Formula; Space group; System; experiment; Functional; Remark; Surface energy per unit area [J m-2]
NbCoRu; P63/mmc; (21-30) face; -; DFT (r2SCAN); -; 2.62
AgCuHgSnSe4; I-4; (1 2 3) face; -; DFT (r2SCAN); -; 0.37
ThFeCo4; P-6m2; (20-21) surface; -; DFT (r2SCAN); -; 1.99
Y2MnFeO6; P21/c; (1 0 -1) face; -; DFT (r2SCAN); -; 1.29
hydrated lime-II; -; (1 0 0) face; Ca(OH)2 (P-3m1): mean surface energy = 1.18 J/m² (296 K, total surface energy (enthalpy), heat of solution); DFT (r2SCAN); -; 0.47
MgZrO3 (magnesium zirconium trioxide); R-3; (0001) face; -; DFT (r2SCAN); -; 1.06
ordered SrIn0.5Al1.5; Cm; (2 0 -1) face; -; DFT (r2SCAN); -; 0.66
Cu4Zn5; P4/mmm; (001) surface; -; r2SCAN+rVV10; -; 0.95
La2NI2; R-3m; (11-26) face; -; r2SCAN+rVV10; -; 0.29
La3Zn11; Immm; (0 1 3) face; -; r2SCAN+rVV10; -; 1.25
VCr2C2; Cmcm; (1 3 0) face; -; DFT (r2SCAN); -; 2.04
Ta4NbW4; I4/mmm; (310) surface; -; DFT (r2SCAN); -; 3.29
PrPt4In; F-43m; (1 1 0) face; -; DFT (r2SCAN); -; 1.34
hexagonal pentatitanium trisilicide; -; (0001) face; -; DFT (r2SCAN); -; 2.15
Sc5Co2; C2/c; (3 0 -1) face, spin polarization neglected; -; DFT (r2SCAN); -; 1.37
CrP2O7; P21; (1 2 -1) face; -; r2SCAN+U+rVV10; may be polar; 0.96